Computed values

r2SCAN+rVV10 gives ClOF₃ (space group P2₁/c) a formation energy per atom of -0.59 eV atom⁻¹.
r2SCAN+U gives SrFe₂O₄ (space group I-4) a formation energy per atom of -2.08 eV atom⁻¹.
r2SCAN+rVV10 gives Te8IBr (space group P1) a volume of 36.0 Å³ per atom.
r2SCAN meta-GGA predicts that MgNi₂B₂ (space group C2/c) has a formation energy per atom of -0.26 eV atom⁻¹.